* URhP2 (P4/nmm): GGA-PBEsol average DOS within approximately ±0.2 eV of the Fermi level 1.183 states/eV per atom
* Ru3Ni (Cmmm, #65), in the unit cell of Fe3Ni: GGA-PBEsol average DOS within approximately ±0.2 eV of the Fermi level 1.494 states/eV per atom, average electron speed at the Fermi level 2.897 10⁵ m/s
* LaCu4In (Cmmm, #65), in the unit cell of LaPd4In: r²SCAN average DOS within approximately ±0.2 eV of the Fermi level 0.457 states/eV per atom
* orthorhombic Ti3Sn: OFR2 average DOS within approximately ±0.2 eV of the Fermi level 0.959 states/eV per atom
* Ag2CeN2 (P-3m1, #164), -1.2% isotropic strain within the (0001) plane: GGA-PBEsol average DOS within approximately ±0.2 eV of the Fermi level 0.228 states/eV per atom, E_strain 2.589 meV atom⁻¹, direction-averaged in-plane stress σip (positive for tension) -2.161 GPa
* RaCrS2 (P4/nmm), +3% biaxial strain in the (001) plane: TASK average DOS within approximately ±0.2 eV of the Fermi level 0.175 states/eV per atom, spin polarisation in the vicinity of the Fermi level 100 %, maximum atom-resolved spin moment 3.856 μB
* Ag3C (P6_322, #182): DFT-LDA average DOS within approximately ±0.2 eV of the Fermi level 0.646 states/eV per atom
* FeIrNiGa (F-43m, #216): TM average DOS within approximately ±0.2 eV of the Fermi level 0.948 states/eV per atom, average electron speed at the Fermi level 2.315 10⁵ m/s, spin polarisation in the vicinity of the Fermi level -60.21 %, maximum atom-resolved spin moment 2.951 μB
* KRuO3 (R-3, #148), +4.5% isotropic strain within the (0001) plane: DFT-LDA (remark: doubtful: the average over energy may be far from the value at the Fermi level itself, and can even change the other way) average DOS within approximately ±0.2 eV of the Fermi level 0.539 states/eV per atom
* PuGa2 (P6/mmm, #191): DFT-LDA average DOS within approximately ±0.2 eV of the Fermi level 2.377 states/eV per atom, average electron speed at the Fermi level 1.283 10⁵ m/s, spin polarisation in the vicinity of the Fermi level 72.49 %, maximum atom-resolved spin moment 5.097 μB
* ZnGaSnBi3 (Imm2, #44), strained +2.25% in shear between [001] and [100]: r²SCAN average DOS within approximately ±0.2 eV of the Fermi level 0.108 states/eV per atom, E_strain 1.331 meV atom⁻¹, shear stress τ 0.563 GPa
* D019 MoCo3, under uniaxial strain of -3% in the [1-100] direction: r²SCAN average DOS within approximately ±0.2 eV of the Fermi level 0.668 states/eV per atom, spin polarisation in the vicinity of the Fermi level 21.29 %, maximum atom-resolved spin moment 0.809 μB
* CoCuSn (I4mm, #107), external pressure of 8 GPa: GGA-PBEsol average DOS within approximately ±0.2 eV of the Fermi level 0.575 states/eV per atom, average electron speed at the Fermi level 4.078 10⁵ m/s, spin polarisation in the vicinity of the Fermi level -18.15 %, maximum atom-resolved spin moment 0.671 μB
* SmLuSi (I4/mmm, #139), in the unit cell of SmScSi: GGA-PBEsol average DOS within approximately ±0.2 eV of the Fermi level 3.976 states/eV per atom, spin polarisation in the vicinity of the Fermi level 92.67 %, maximum atom-resolved spin moment 5.467 μB
* LaEuAg2Cu2Ge4 (C222), on the lattice of SrEuAg2Cu2Ge4: HSEsol average DOS within approximately ±0.2 eV of the Fermi level 0.237 states/eV per atom, spin polarisation in the vicinity of the Fermi level 5.21 %, maximum atom-resolved spin moment 6.937 μB
* CrAl3 (I4/mmm), +1% uniaxial strain along [001]: GGA-PBEsol (remark: not the ground state) average DOS within approximately ±0.2 eV of the Fermi level 0.464 states/eV per atom, spin polarisation in the vicinity of the Fermi level 15.89 %, maximum atom-resolved spin moment 2.099 μB, MAE (positive for easy axis) 0.008 meV atom⁻¹, volumetric magnetocrystalline anisotropy Kmc (positive for easy axis, negative for easy plane) 0.092 MJ/m³, orbital part of the moment on the most strongly magnetic element -0.006 μB